At the DFT-PBEsol level, a nanosheet of GaInSSe shows a mixing enthalpy ΔH<sub>mix</sub> with respect to InGaS<sub>2</sub> and InGaSe<sub>2</sub> in the same 2D structure of 2.449 meV per atom.